Simulation summary

| formula | symmetry | system | theory | remark | result |
|---|---|---|---|---|---|
| tetragonal Al₂NiRu | I4̄m2 | - | PBEsol | - | D(E) averaged from about 0.2 eV below to about 0.2 eV above EF 0.981 states/eV per atom; average band velocity magnitude at EF 2.302 10⁵ m/s |
| Ta2AgPdAl2 | C2/m | on the lattice of Ta2CuPdAl2 | r2SCAN | - | D(E) averaged from about 0.2 eV below to about 0.2 eV above EF 0.555 states/eV per atom |
| tetragonal GaIn₄Pd | P4/mmm | - | N12 | doubtful | D(E) averaged from about 0.2 eV below to about 0.2 eV above EF 0.321 states/eV per atom |
| hexagonal BiSe₂Ti | P6̄m2 | - | rSCAN | doubtful | D(E) averaged from about 0.2 eV below to about 0.2 eV above EF 0.321 states/eV per atom |
| orthorhombic AgCu₃Nb₆ | Amm2 | ε_biax = -2.25% in the (010) plane | r2SCAN | - | D(E) averaged from about 0.2 eV below to about 0.2 eV above EF 0.554 states/eV per atom; energy difference ΔE with respect to the unstrained lattice 16.00 meV atom⁻¹; ⟨σ∥⟩ (tension positive) -7.304 GPa |
| CdRh2In | Fm-3m | - | HSE06 | - | D(E) averaged from about 0.2 eV below to about 0.2 eV above EF 0.295 states/eV per atom; average band velocity magnitude at EF 7.463 10⁵ m/s |
| tetragonal AgGaNi₂ | P4/mmm | - | optB88-vdW | - | D(E) averaged from about 0.2 eV below to about 0.2 eV above EF 0.314 states/eV per atom |
| Pt5Sn | P-62m | - | LDA | - | D(E) averaged from about 0.2 eV below to about 0.2 eV above EF 0.819 states/eV per atom |
| hexagonal HfZr₂ | P6/mmm | ε_biax = -1.5% in the (0001) plane | PBEsol | - | D(E) averaged from about 0.2 eV below to about 0.2 eV above EF 0.721 states/eV per atom; average band velocity magnitude at EF 4.144 10⁵ m/s; energy difference ΔE with respect to the unstrained lattice 7.518 meV atom⁻¹; ⟨σ∥⟩ (tension positive) -3.826 GPa |
| orthorhombic AlCa₂Si₃ | Imm2 | - | PBEsol+SOC | - | D(E) averaged from about 0.2 eV below to about 0.2 eV above EF 0.313 states/eV per atom |
| tetragonal In₂TaTi₃ | P4/mmm | - | LDA | - | D(E) averaged from about 0.2 eV below to about 0.2 eV above EF 0.748 states/eV per atom |
| Sn2GeSi | Pmm2 | -1.5% uniaxial strain along [010] | SCAN | - | D(E) averaged from about 0.2 eV below to about 0.2 eV above EF 0.047 states/eV per atom |
| orthorhombic Al₂CoCu | Cmme | - | LDA | - | D(E) averaged from about 0.2 eV below to about 0.2 eV above EF 0.116 states/eV per atom |
| trigonal ordered Ta₀.₅Nb₀.₅TiC | P3m1 | - | r2SCAN-L | - | D(E) averaged from about 0.2 eV below to about 0.2 eV above EF 0.970 states/eV per atom |
| MgHgS2 | Pmmn | on the lattice of MgCdS2 | MS-B86bl | - | D(E) averaged from about 0.2 eV below to about 0.2 eV above EF 0.073 states/eV per atom |
| cubic ordered Hf₀.₂₅Zr₀.₇₅N | Pm3̄m | - | HSE06 | - | D(E) averaged from about 0.2 eV below to about 0.2 eV above EF 0.257 states/eV per atom |